1. C9H12BrNO3S (space group P-1): r²SCAN with spin–orbit coupling valence spin splitting 0.00 meV, valence spin splitting coefficient α 0.00 eV Å, conduction spin splitting 0.00 meV, conduction spin splitting coefficient α 0.00 eV Å
2. NpSr2KCl8 (space group Pmmm): r²SCAN+rVV10 hole mass (along b) 3.6 m_e
3. Sn7Rh2La3 (space group Cmmm): DFT-r2SCAN electrons per atom (filled shells, Sn 5s) 1.4, band centre from the Fermi level (filled shells, Sn 5s) -7.41 eV, electrons per atom (filled shells, Sn 5p) 2.6, band centre from the Fermi level (filled shells, Sn 5p) -2.69 eV
4. LaNbRh2Sb2 (space group Pmn21): DFT-r2SCAN electron density of states mass 1.2 m_e, effective density of conduction states at 300 K 3.4e+19 per cm³, distance to the next conduction band 0.00 eV, hole mass 1.6 m_e, hole density of states mass 3.1 m_e, effective density of valence states at 300 K 1.4e+20 per cm³